| Crystal | Symmetry | System | Theory | Remark | Result |
|---|---|---|---|---|---|
| GaMe3 adsorbed on Si(111), with one CH3 on each top Si atom | - | adsorbed as the whole molecule, 0.87 per square nanometre | RPBE-D3//r2SCAN+rVV10 | not checked against measurements | binding energy to the surface (negative if bound) -0.39 eV |
| the first transition state in the aqueous cleavage of the Si-O bond of SiF3-OSO2OH (a cluster model of SiO2 in sulfuric acid) by water | - | 3 further explicit waters, in pure water, associative path; at this point: Si-O forms | B3LYP-D4/C-PCM | - | r(Si–O_leaving) 1.612 Å; magnitude of the imaginary vibrational frequency 39 cm-1; Si···O distance for the bond being formed 3.370 Å; angle between the incoming and leaving groups at the reaction center 83 deg |
| ZnInGaO$_{4}$ (zinc indium gallium oxide) | R3m | oxygen vacancies, 1 × 10²⁰ cm⁻³ defects of charge +2 on oxygen sites surrounded by 1 Zn and 3 In, ordered structural model, phonon scattering by carriers ignored, mean over crystal directions | r2SCAN + T-matrix and Boltzmann transport | this method missed its lab check on dopants that give free carriers; the defect's scattering is probably a little low; the real, disordered material conducts heat much less well; a lower structure may have been missed; this charge state may not be the stable one | k$_{L}$ (T = 200 K) 31.8 W/(m K); k$_{L}$ (T = 400 K) 14.7 W/(m K); k$_{L}$ (T = 600 K) 9.71 W/(m K) |
| Pd5Ga3 | Pbam | r2SCAN structure, axes c < a < b | r2SCAN + SOC | - | average Fermi velocity 4.90 ×10⁵ m/s |